First-principles data

crystal & symmetry & theory & shear modulus [GPa] & Young's modulus [GPa] \\
\hline
BaC4O4 & I4/mcm & r2SCAN+rVV10 & 20 & 53 \\